Crystal & Space group & Method & Remark & Enthalpy of mixing ΔH$_{mix}$ from the Fm-3m end members CdS and ZnS [meV atom⁻¹] \\
\hline
Zn3CdS4 & Pm-3m & SevenNet-0 (machine-learned potential) & doubtful: the cell and its end members may not have kept one structure & 33.59 \\